Calculated properties

DFT-LDA predicts that Al2Cu [I4/mcm] (at 9 GPa) has a D(E) averaged from about 0.2 eV below to about 0.2 eV above EF of 0.319 states/eV per atom.

DFT (PBE) gives L12 Pt3Ga a D(E) averaged from about 0.2 eV below to about 0.2 eV above EF of 0.685 states/eV per atom.